Calculated properties

bare monoclinic ZrO2(-111), reaction SiH(NMe2)3 → SiH(NMe2)2* + NMe2* (dissociative adsorption), 1.33 nm² cell; r²SCAN+rVV10 (remark: charges from the smooth valence density); Bader net charge of the atoms supplied by the gas, with the products adsorbed 0.27 e